DFT results

h-BN, C$_{\mathrm{B}}$–V$_{\mathrm{N}}$ pair, at the measured lattice, charge +1, spin 1/2, about C2v symmetry, nucleus: B with 3 N at 1.44 to 1.45 Å, 5.16 Å from the atom with the most spin, mean of 2 alike | DD-PBE0 on HSE06 geometries | isotropic ¹¹B hyperfine coupling a: 7.52 MHz | axial ¹¹B hyperfine coupling b (A∥ = a + 2b): 0.98 MHz | quadrupole coupling eQVzz/h of ¹¹B: 3.75 MHz | net spin on the atom (in its Voronoi cell): 0.006 electrons